| compound | space group | case | theory | remark | result |
|---|---|---|---|---|---|
| Y$_2$SiTe | #166 | temperature: 300, mass of: Si, mass: 73.0 | Boltzmann equation in r²SCAN, with Si's mass set to 73 | without scattering by electrons; metallic, and in good metals electrons carry most of the heat; the lattice part leaves out scattering by electrons, so may be too high | lattice thermal conductivity along b at 300 K by the Boltzmann equation in r2SCAN, with one element's mass changed 13.02 W/(m K); lattice thermal conductivity along c at 300 K by the Boltzmann equation in r2SCAN, with one element's mass changed 13.19 W/(m K) |
| calcium metavanadate | #12 | - | DFT (r2SCAN) | - | theoretical band gap 3.2 eV |